Calculated properties

Calculations on Ca2ZnAl3 (space group R-3m, rhombohedral) with DFT (r2SCAN) yield a net magnetization of 0.00 μB per atom.
With DFT (r2SCAN), we obtain for VBe4C3 (space group R-3m, rhombohedral) (remark: the magnetic order is undecided) a net magnetization of 0.00 μB per atom.